Simulation summary

hcp In by DFT (PBEsol) -> calculated electronic band gap 0.00 eV [measured: In (I4/mmm): band gap 0 eV (a metal, no gap)]
romarchite (SnO), yttrium atom occupying a tin lattice site, 1/16 substitution by HSE06+D3(BJ) -> substitutional energy -3.59 eV
Ca2Zn4InGa3 (space group P-4m2), Sn substituting for In, 1 in 4 by hybrid DFT (HSE06) (remark: doubtful) -> substitutional energy 0.03 eV
BaCu2P2 (space group P4/nmm), (100) surface, 4.2 Å film by hybrid DFT (HSE06) (remark: doubtful: it includes the strain energy of another functional's geometry) -> surface energy γ 0.67 J m⁻²
CaCo2In9 (space group P6/mmm), rhodium atom occupying a cobalt lattice site, 1/6 substitution by DFT (r2SCAN) -> density of states within about 0.4 eV of the Fermi energy 0.308 states/eV per atom
Nb2Sn3 (space group Cmce), (001) slab, 10.6 Å thick film by hybrid DFT (HSE06) -> workfunction 4.22 eV
Ni5Cu4 (space group I4/mmm) by MEAM (force field) -> lowest ω_opt(Γ) (< 0 if imaginary) 158.5 cm⁻¹
La3Y2ScTe6 (space group P-1), sulfur atom occupying a tellurium lattice site (next to 3 La, 1 Sc and 2 Y), 1/18 substitution by MACE-MPA-0 (machine-learned potential) -> substitutional energy -1.21 eV